Calculated properties

r²SCAN run on Mg3CdSn2O8 (space group C2/m), substitutional Sb impurity at the Sn site, site fraction 1/4 finished: lattice constant a = 10.66 Å, lattice constant b = 6.318 Å, lattice constant c = 6.201 Å, mean distance from the doped site to its 6 nearest neighbours = 2.101 Å, change in volume per atom = 1.267 %
BEEF-vdW run on Nb7Mo5 (space group Cmmm), substitutional vanadium impurity at the Mo site (next to 4 Mo and 4 Nb), site fraction 1/10 finished: density of states within about 0.4 eV of the Fermi level = 0.942 states/eV per atom
GGA-PBEsol run on CsHSe (space group R3m), Te substituting for Se, 1 in 16 finished: substitution energy = 0.57 eV
GGA-PBEsol run on CoAuSn6 (space group R-3) finished: lowest optical phonon at the zone centre (negative if imaginary) = 30.89 cm⁻¹
vdW-DF-cx run on MgAg6Bi (space group P-6m2), neutral Ag vacancy (site 1 of 2), 24-atom supercell, elemental reference states (remark: doubtful: it includes the strain energy of another functional's geometry) finished: defect formation energy = 0.66 eV
MS0 run on Sn7Ge3Si4 (space group Cm), substitutional Bi impurity at the Sn site (site 3 of 7), site fraction 1/21 finished: density of states within about 0.4 eV of the Fermi level = 0.195 states/eV per atom
WC run on Ti3Co5Al2 (space group P4/mmm) finished: density of states within about 0.2 eV of the Fermi level = 0.767 states/eV per atom, spin polarisation near the Fermi level = 10.49 %, largest spin moment on one atom = 0.777 μB
r²SCAN+rVV10 run on M-type LuTaO4 (space group C2/c), substitutional Sc impurity at the Lu site, site fraction 1/4 finished: calculated widest gap near the Fermi level = 4.402 eV, calculated gap between filled and empty levels = 4.402 eV
r²SCAN+D4 run on CuSO4 (space group P21/m), freestanding sheet, 3-layer stack (remark: not the ground state) finished: ionization potential = 7.70 eV
r²SCAN run on wurtzite-stannite Cu2ZnSnS4, substitutional vanadium impurity at the Sn site, site fraction 1/4 finished: net spin moment of the cell = 1 μB, largest spin moment on one atom = 1.285 μB
GGA-PBEsol run on Sr2Ti2Sb2OF2 (space group I4/mmm) finished: density of states within about 0.4 eV of the Fermi level = 0.351 states/eV per atom
GGA-PBEsol run on MoPO4 (space group Cmcm) (remark: not the ground state) finished: largest spin moment on one atom = 1.891 μB
HSE run on Ru4Ir4Ni(110) surface (space group I4/mmm), 11.3 Å thin film finished: density of states within about 0.2 eV of the Fermi level = 0.755 states/eV per atom
SG4 run on BeCu2I4(101) surface (space group I-42m), 10.5 Å thin film (remark: doubtful: it includes the strain energy of another functional's geometry) finished: surface energy = 0.08 J/m²
r²SCAN+rVV10 run on CoCu2Al4(100) surface (space group C2/m), 12.5 Å thin film finished: surface energy = 1.34 J/m²
r²SCAN run on V5Al3 (space group C2/m), substitutional Nb impurity at the vanadium site (next to 4 Al and 8 V), site fraction 1/20 finished: substitution energy = 0.14 eV